{"formula": "amorphous InGaZnO4 with 6.9 OH per nm²", "case": "Ga atom (in Cl2Ga; bonded to 2 Cl, and to 2 O of the surface) of reacted GaCl3 (split into Cl2Ga (on O) and Cl (on Zn)), coverage 0.86 per nm²", "xc": "r2SCAN ΔSCF on r2SCAN+rVV10 geometries", "remark": "its lab check passed, but had no case like this; one small patch, and a learned potential made the glass; the surface is metastable, as it has a lower form; its calibration, in a metal, may not carry over; other products may be lower", "core-level Ga 2p3/2 binding energy (from the vacuum level of the adsorbate-free surface, calibrated to one measured line) [eV]": 1123.42}